Sc4Bi3S in Cmmm
functional: SevenNet-l3i5 (machine-learned potential)
ΔE_f: -0.97 eV per atom

LiSn2Cl5 in P1, +1% biaxial strain in the (001) plane
functional: PBEsol
remark: doubtful
reciprocal of the direction-averaged inverse hole effective mass: 1.083 m0

AgAlGeSe4 in I-4
functional: HSEsol
calculated minimum vertical band gap: 2.490 eV

Sc2FeGa4Sn2 in I4/mmm
functional: r²SCAN+SOC
remark: doubtful
electronic density of states near the Fermi level (within about 0.2 eV): 0.247 states/eV per atom

Hf2BiSb3 in Fmm2
functional: MACE-MPA-0 (machine-learned potential)
frequency of the lowest Γ-point optical mode (negative values denote imaginary frequencies): 50.32 cm-1

WTi3S7Te in Pm
functional: r²SCAN+rVV10
calculated density: 4.674 g/cm3
average nearest-neighbor distance: 2.447 Å
a: 5.809 Å
b: 3.331 Å
lattice constant c: 12.48 Å
cell angle beta (conventional cell): 90.38 °

CaAuZn2Ga in I4mm, using the SrAuZn2Ga cell parameters
functional: PET-OMat-S (machine-learned potential)
bulk modulus B: 49 GPa

LaBiIn2O6 in Pmn2_1, -0.5% (010) biaxial strain
functional: PET-OMAD-S (machine-learned potential)
average volume per atom: 13.9 Å3/atom